DFT (r2SCAN) gives Sc4InGaAl2O12 (space group No. 146) (remark: doubtful: it includes the strain energy of another functional's geometry) an energy relative to the composition-weighted average of Sc2InAlO6 and Sc2GaAlO6 in their R3 forms of -8.597 meV/atom.